Computed values

According to DFT-LDA, the Ruddlesden-Popper phase Ca₄Ti₃O₁₀ ((001) film at +2% biaxial strain, space group Pc, the ideal Ruddlesden-Popper cell's axes a ≤ b, single domain at 0 K and fixed strain) (remark: the same calculation in r2SCAN+rVV10 missed its lab check; the Ruddlesden-Popper cell can't hold tilts that may lower it; the cell is polar, so this may be a frozen ferroelectric's response) has a secant permittivity along the film normal between ±1 MV/cm of 28.7, an induced out-of-plane polarisation at a field of 1 MV/cm, in the stiffer sense of 2.44 μC/cm² and an out-of-plane Wst at 1 MV/cm (stiffer field polarity) of 1.22 J/cm³.
At the DFT (PBEsol) level, a (001) TiO₂/HfO₂ SL (anatase) (5 and 1 cation planes in turn, stress-free, space group C2, the ideal anatase cell's axes a ≤ b, single domain at 0 K and fixed strain) (remark: the same calculation in r2SCAN+rVV10 missed its lab check; functionals disagree on whether it's polar; the cell is polar, so this may be a frozen ferroelectric's response; its symmetry isn't settled) shows a finite-field dielectric constant along the stacking direction between ±1 MV/cm of 25.3, a field-induced out-of-plane polarization at 1 MV/cm of 2.15 μC/cm² and an energy storage density at 1 MV/cm perpendicular to the layers of 1.08 J/cm³.
At the DFT-LDA level, a (110) superlattice of perovskite CaTiO3 and CaZrO3 (1 and 1 cation planes in turn, stress-free, space group P21/c, pseudocubic axes a ≤ b, single domain at 0 K and fixed strain) (remark: the same calculation in r2SCAN+rVV10 missed its lab check; r2SCAN+rVV10 overestimates undoped CaTiO3's permittivity) shows a finite-field dielectric constant along the stacking direction between ±1 MV/cm of 35.0, a field-induced out-of-plane polarization at 1 MV/cm of 3.01 μC/cm² and an energy storage density at 1 MV/cm perpendicular to the layers of 1.50 J/cm³.
At the DFT-LDA level, a perovskite BaTiO₃/BaSnO₃ (111) superlattice (alternating slabs of 2 and 2 cation planes, no applied stress, R-3m, pseudocubic basis (a ≤ b ≤ c), constant-strain value for one domain at 0 K) (remark: the same calculation in r2SCAN+rVV10 missed its lab check) shows a finite-field dielectric constant along the stacking direction between ±1 MV/cm of 37.2, a field-induced out-of-plane polarization at 1 MV/cm of 3.20 μC/cm² and an energy storage density at 1 MV/cm perpendicular to the layers of 1.59 J/cm³.
According to DFT (PBEsol), perovskite BaTiO₃ with 1 In substituting for Ti and 1 H interstitial per 8 formula units (minimum-energy configuration among those sampled, fully optimized, P1 symmetry, a ≤ b ≤ c in pseudocubic notation, monodomain, clamped-cell response at 0 K) (remark: the same calculation in r2SCAN+rVV10 missed its lab check; seems to include a switch that may be irreversible; the cell is polar, so this may be a frozen ferroelectric's response) has an effective k value along a over ±1 MV/cm of 94.1, a polarization change ΔP along a under 1 MV/cm applied in the dielectrically stiffer sense of 4.74 μC/cm², an energy storage density (ESD) at 1 MV/cm in the stiffer of the ±a directions of 2.30 J/cm³, a field-induced polarization along a at 1 MV/cm (softer sense) of 11.74 μC/cm² and a stored energy density ∫E dP from 0 to 1 MV/cm along a, in the softer sense of 4.46 J/cm³.
According to r2SCAN+rVV10 with PBEsol's Born charges and ε∞, (Nd, Al) co-substituted perovskite SrTiO₃ (2 Nd on Sr sites and 2 Al on Ti sites per 8 formula units) (one SQS configuration, stress-free cell, SG Cm, axes ordered a ≤ b ≤ c (pseudocubic), single domain, 0 K, fixed strain) (remark: this method missed its lab check; functionals disagree on whether it's polar; seems to include a switch that may be irreversible; the cell is polar, so this may be a frozen ferroelectric's response; omits the quantum motion that keeps real SrTiO3 non-polar) has an effective k value along a over ±1 MV/cm of 127, a polarization change ΔP along a under 1 MV/cm applied in the dielectrically stiffer sense of 8.90 μC/cm², an energy storage density (ESD) at 1 MV/cm in the stiffer of the ±a directions of 3.58 J/cm³, a field-induced polarization along a at 1 MV/cm (softer sense) of 13.38 μC/cm² and a stored energy density ∫E dP from 0 to 1 MV/cm along a, in the softer sense of 3.76 J/cm³.
According to DFT (PBEsol), perovskite CaTiO₃:Ga,Ta (1 Ga_Ti + 1 Ta_Ti per 8 f.u.) (minimum-energy configuration among those sampled, fully optimized, P1 symmetry, a ≤ b ≤ c in pseudocubic notation, monodomain, clamped-cell response at 0 K) (remark: the same calculation in r2SCAN+rVV10 missed its lab check; seems to include a switch that may be irreversible; the cell is polar, so this may be a frozen ferroelectric's response; r2SCAN+rVV10 overestimates undoped CaTiO3's permittivity) has a large-signal permittivity along b over ±1 MV/cm of 162, a polarization change ΔP along b under a field of 1 MV/cm applied in the stiffer sense of 11.24 μC/cm², an energy-storage density W at E = 1 MV/cm (E ∥ b, stiffer polarity) of 4.02 J/cm³, an induced polarisation along the b axis at 1 MV/cm (softer polarity) of 17.18 μC/cm² and an ESD at 1 MV/cm along b (softer bias polarity) of 3.18 J/cm³.
According to DFT-LDA, perovskite BaZrO3 with 2 interstitial H and 1 Ba vacancy in 8 formula units (lowest arrangement found, stress-free, space group Pmm2, pseudocubic axes a ≤ b ≤ c, single domain at 0 K and fixed strain) (remark: not checked against measurements) has an effective k value along a over ±1 MV/cm of 42.2, an induced polarization along the a axis at E = 1 MV/cm of 3.65 μC/cm² and a dielectric energy density under a field of 1 MV/cm applied along a of 1.81 J/cm³.
According to DFT-LDA, (Bi, Sc) co-substituted perovskite BaTiO₃ (1 Bi on Ba sites and 1 Sc on Ti sites per 8 formula units) (single SQS realization, relaxed to zero stress then held at constant strain, R3m symmetry, a ≤ b ≤ c in the pseudocubic frame, monodomain state at 0 K) (remark: the same calculation in r2SCAN+rVV10 missed its lab check; the cell is polar, so this may be a frozen ferroelectric's response) has a dielectric constant along c between fields of ±1 MV/cm of 72.1, a field-induced polarization at 1 MV/cm along c (stiffer field polarity) of 5.12 μC/cm², a dielectric energy density at 1 MV/cm along the stiffer of the ±c directions of 2.48 J/cm³, a dielectric polarization induced by a c-axis bias of 1 MV/cm of the softer polarity of 7.47 μC/cm² and a stored energy density at 1 MV/cm along c (softer field polarity) of 4.20 J/cm³.
According to r2SCAN+rVV10 with PBEsol's Born charges and ε∞, rock-salt SrO with 1 Mg for Sr in 16 formula units (stress-free, space group R3m, pseudocubic axes a ≤ b ≤ c, single domain at 0 K and fixed strain) (remark: not checked against measurements) has a dielectric constant along c between fields of ±1 MV/cm of 16.4, a field-induced polarization at 1 MV/cm along c (stiffer field polarity) of 1.34 μC/cm², a dielectric energy density at 1 MV/cm along the stiffer of the ±c directions of 0.67 J/cm³, a dielectric polarization induced by a c-axis bias of 1 MV/cm of the softer polarity of 1.39 μC/cm² and a stored energy density at 1 MV/cm along c (softer field polarity) of 0.70 J/cm³.
At the DFT (PBEsol) level, Na-substituted BaZrO₃ perovskite (2 Na replacing Ba, 1 O vacancy, 8-f.u. cell) (lowest-energy ordering among those sampled, stress-free, SG Pmm2, pseudocubic lattice parameters a ≤ b ≤ c, single domain at 0 K under clamped (fixed-strain) conditions) (remark: not checked against measurements; the cell is polar, so this may be a frozen ferroelectric's response) shows a large-signal permittivity along b over ±1 MV/cm of 63.5, a field-induced polarization along b at 1 MV/cm of 5.53 μC/cm² and an energy-storage density W at E = 1 MV/cm (E ∥ b) of 3.04 J/cm³.
At the DFT-LDA level, GdScO₃ in its perovskite form ((110) film, biaxial ε∥ = +2%, SG Pnma, pc axes a ≤ b, monodomain, 0 K, const. strain) (remark: not checked against measurements) shows a secant permittivity along the film normal between ±1 MV/cm of 23.4, an out-of-plane induced polarization at 1 MV/cm of 1.98 μC/cm² and a stored energy density at an out-of-plane field of 1 MV/cm of 0.99 J/cm³.